First-principles data

| Formula | Case | Functional | Remark | Total cross section for ionization by electron impact at 70 eV [Å²] | Total cross section for ionization by electron impact at 100 eV [Å²] | Total cross section for ionization by electron impact at 200 eV [Å²] | Total cross section for ionization by electron impact at 500 eV [Å²] | Total cross section for ionization by electron impact at 1000 eV [Å²] |
|---|---|---|---|---|---|---|---|---|
| gaseous Zr(SiCl3)Cl3 | name: trichloro(trichlorosilyl)zirconium | binary-encounter-Bethe (BEB) theory on G0W0 levels//ωB97X-D3(BJ) | not checked against measurements | 27.1 | 25.8 | 19.9 | 11.3 | 6.78 |
| gaseous GeCl2Br | name: bromodichlorogermyl radical | binary-encounter-Bethe (BEB) theory on G0W0 levels//ωB97X-D3(BJ) | not checked against measurements | 14.2 | 13.4 | 10.0 | 5.63 | 3.34 |
| gaseous AlMe3(PMe3) | name: trimethyl(trimethylphosphine)aluminium | binary-encounter-Bethe (BEB) theory on G0W0 levels//ωB97X-D3(BJ) | not checked against measurements | 27.2 | 25.8 | 19.8 | 11.2 | 6.73 |
| gaseous Al(CF3) | name: (trifluoromethyl)aluminium | binary-encounter-Bethe (BEB) theory on G0W0 levels//ωB97X-D3(BJ) | not checked against measurements | 8.05 | 8.21 | 7.07 | 4.47 | 2.80 |
| gaseous CH3 | name: methyl radical | binary-encounter-Bethe (BEB) theory on G0W0 levels//ωB97X-D3(BJ) | not checked against measurements | 3.26 | 3.15 | 2.46 | 1.43 | 0.859 |
| gaseous MoSF2 | name: difluorosulfidomolybdenum | binary-encounter-Bethe (BEB) theory on G0W0 levels//ωB97X-D3(BJ) | not checked against measurements | 10.5 | 10.5 | 8.79 | 5.41 | 3.35 |
| gaseous InCl2(NHtBu) | name: (tert-butylamido)dichloroindium | binary-encounter-Bethe (BEB) theory on G0W0 levels//ωB97X-D3(BJ) | not checked against measurements | 24.6 | 23.9 | 19.1 | 11.3 | 6.87 |
| gaseous MgF | name: magnesium monofluoride | binary-encounter-Bethe (BEB) theory on G0W0 levels//ωB97X-D3(BJ) | not checked against measurements | 4.21 | 4.05 | 3.24 | 1.95 | 1.20 |
| gaseous S3 | name: trisulfur | binary-encounter-Bethe (BEB) theory on G0W0 levels//ωB97X-D3(BJ) | not checked against measurements | 11.3 | 10.5 | 7.76 | 4.31 | 2.55 |
| gaseous Sc(NH2)(OiPr)2 | name: amidodiisopropoxoscandium | binary-encounter-Bethe (BEB) theory on G0W0 levels//ωB97X-D3(BJ) | not checked against measurements | 28.2 | 27.7 | 22.2 | 13.2 | 8.03 |
| gaseous SiCl3(dmp) | name: trichloro(3-dimethylaminopropyl)silane | binary-encounter-Bethe (BEB) theory on G0W0 levels//ωB97X-D3(BJ) | not checked against measurements | 30.0 | 28.9 | 22.5 | 13.0 | 7.80 |
| gaseous B(NMe2) | name: (dimethylamido)boron | binary-encounter-Bethe (BEB) theory on G0W0 levels//ωB97X-D3(BJ) | not checked against measurements | 10.1 | 9.76 | 7.68 | 4.48 | 2.71 |
| gaseous BBr3(thf) | name: tribromo(tetrahydrofuran)boron | binary-encounter-Bethe (BEB) theory on G0W0 levels//ωB97X-D3(BJ) | not checked against measurements | 27.3 | 26.0 | 20.0 | 11.5 | 6.89 |
| gaseous MoOBr4 | name: tetrabromooxomolybdenum | binary-encounter-Bethe (BEB) theory on G0W0 levels//ωB97X-D3(BJ) | not checked against measurements | 23.0 | 21.8 | 16.7 | 9.51 | 5.70 |
| gaseous Co(SiH3)(CO)4 | name: tetracarbonyl(silyl)cobalt | binary-encounter-Bethe (BEB) theory on G0W0 levels//ωB97X-D3(BJ) | not checked against measurements | 18.7 | 19.2 | 16.7 | 10.6 | 6.69 |
| gaseous NiCp(OH) | name: (cyclopentadienyl)(hydroxo)nickel | binary-encounter-Bethe (BEB) theory on G0W0 levels//ωB97X-D3(BJ) | not checked against measurements | 16.7 | 16.8 | 14.3 | 9.06 | 5.69 |
| gaseous Si(NMe2)3(OH) | name: tris(dimethylamino)(hydroxy)silane | binary-encounter-Bethe (BEB) theory on G0W0 levels//ωB97X-D3(BJ) | not checked against measurements | 31.0 | 30.2 | 24.0 | 14.1 | 8.54 |
| gaseous Y(NH2)(OEt)2 | name: amidodiethoxoyttrium | binary-encounter-Bethe (BEB) theory on Hartree-Fock orbitals with an ωB97M-V threshold | not checked against measurements | 20.5 | 20.4 | 16.6 | 9.91 | 6.05 |
| gaseous SnBrI2 | name: bromodiiodotin | binary-encounter-Bethe (BEB) theory on G0W0 levels//ωB97X-D3(BJ) | not checked against measurements | 19.2 | 17.4 | 12.5 | 6.77 | 3.97 |
| gaseous RuI2(CO)2 | name: dicarbonyldiiodoruthenium | binary-encounter-Bethe (BEB) theory on G0W0 levels//ωB97X-D3(BJ) | not checked against measurements | 21.9 | 20.9 | 16.4 | 9.55 | 5.78 |
| gaseous InMe2(OtBu) | name: (tert-butoxo)dimethylindium | binary-encounter-Bethe (BEB) theory on G0W0 levels//ωB97X-D3(BJ) | not checked against measurements | 24.9 | 24.3 | 19.5 | 11.6 | 7.11 |
| gaseous AsPhCl2 | name: dichloro(phenyl)arsine | binary-encounter-Bethe (BEB) theory on G0W0 levels//ωB97X-D3(BJ) | not checked against measurements | 24.4 | 23.4 | 18.0 | 10.4 | 6.22 |
| gaseous S(NEt2)2 | name: bis(diethylamido)sulfur | binary-encounter-Bethe (BEB) theory on G0W0 levels//ωB97X-D3(BJ) | not checked against measurements | 32.9 | 31.8 | 24.9 | 14.4 | 8.71 |
| gaseous InFCl | name: chlorofluoroindium | binary-encounter-Bethe (BEB) theory on G0W0 levels//ωB97X-D3(BJ) | not checked against measurements | 8.59 | 8.61 | 7.28 | 4.56 | 2.85 |
| gaseous InMe3(SMe2) | name: (dimethyl sulfide)trimethylindium | binary-encounter-Bethe (BEB) theory on G0W0 levels//ωB97X-D3(BJ) | not checked against measurements | 25.3 | 24.4 | 19.1 | 11.2 | 6.80 |
| gaseous InMe(NCO) | name: (isocyanato)(methyl)indium | binary-encounter-Bethe (BEB) theory on G0W0 levels//ωB97X-D3(BJ) | not checked against measurements | 12.4 | 12.3 | 10.2 | 6.30 | 3.90 |
| gaseous Sn(OMe)2 | name: dimethoxotin | binary-encounter-Bethe (BEB) theory on G0W0 levels//ωB97X-D3(BJ) | not checked against measurements | 14.0 | 13.6 | 10.9 | 6.44 | 3.91 |
| gaseous GeH2(OH2) | name: aquadihydridogermanium | binary-encounter-Bethe (BEB) theory on G0W0 levels//ωB97X-D3(BJ) | not checked against measurements | 7.69 | 7.18 | 5.42 | 3.08 | 1.84 |
| gaseous IrCl2(OH) | name: dichloro(hydroxo)iridium | binary-encounter-Bethe (BEB) theory on G0W0 levels//ωB97X-D3(BJ) | not checked against measurements; a ground state's spin is unsure | 15.3 | 14.9 | 11.9 | 7.02 | 4.26 |
| gaseous MoI5 | name: molybdenum pentaiodide | binary-encounter-Bethe (BEB) theory on G0W0 levels//ωB97X-D3(BJ) | not checked against measurements | 33.7 | 30.7 | 22.2 | 12.2 | 7.16 |
| gaseous YCp2H | name: bis(cyclopentadienyl)hydridoyttrium | binary-encounter-Bethe (BEB) theory on Hartree-Fock orbitals with an ωB97M-V threshold | not checked against measurements | 26.2 | 25.3 | 19.9 | 11.6 | 6.99 |
| gaseous Si(NCO)3 | name: tris(isocyanato)silicon | binary-encounter-Bethe (BEB) theory on G0W0 levels//ωB97X-D3(BJ) | not checked against measurements | 15.7 | 16.0 | 13.5 | 8.29 | 5.13 |